Calculated properties

DFT (r2SCAN) run on Ni3Sn2 in Pnma, (100) surface, ending in Sn over NiSn finished: azimuthally averaged tensile surface stress = 2.0 N/m
DFT (r2SCAN) run on bowieite (rhodium(III) sulfide), (001) surface plane, outermost layer a half layer of S, subsurface S and Rh finished: azimuthally averaged tensile surface stress = 1.3 N/m
DFT (r2SCAN) run on Ag2MgGeS4 in Pmn21, (010) surface, ending in Ag2S2 over GeS finished: azimuthally averaged tensile surface stress = 0.1 N/m
DFT (r2SCAN) run on (10-10)-oriented alpha-Zr2N2S surface, outermost layer a half layer of S, subsurface ZrN finished: azimuthally averaged tensile surface stress = 0.3 N/m
DFT (r2SCAN) run on VNiGe in Pnma, (100) surface, ending in V over Ni finished: azimuthally averaged tensile surface stress = -4.1 N/m
DFT (r2SCAN) run on orthorhombic TaB (tantalum monoboride) in #63, (010) surface plane, outermost layer Ta, subsurface B finished: azimuthally averaged tensile surface stress = 6.6 N/m
DFT (r2SCAN) run on (001)-oriented triclinic PtNi7Si8 surface in #2, outermost layer Ni3PtSi4, subsurface Ni4Si4 finished: azimuthally averaged tensile surface stress = 0.2 N/m
DFT (r2SCAN) run on (001)-oriented monoclinic VNb2C2 surface in #12, outermost layer V, subsurface NbC finished: azimuthally averaged tensile surface stress = 1.0 N/m
r2SCAN+rVV10 run on (101)-oriented monoclinic ordered Mg0.5Cd0.5Te0.25Se0.75 surface in #5, outermost layer Mg, subsurface Cd2TeSe3 finished: azimuthally averaged tensile surface stress = 0.2 N/m
DFT (r2SCAN) run on (110)-oriented cubic IrTi surface in #221, outermost layer IrTi, subsurface IrTi finished: azimuthally averaged tensile surface stress = 5.1 N/m
r2SCAN+rVV10 run on (001)-oriented orthorhombic Ag4Sr3Sb4 surface in #71, outermost layer a half layer of SrSb2, subsurface Sr finished: azimuthally averaged tensile surface stress = 0.8 N/m
r2SCAN+rVV10 run on (10-12)-oriented hexagonal CuBaSb surface in #194, outermost layer CuSb, subsurface 2 Ba finished: azimuthally averaged tensile surface stress = 0.1 N/m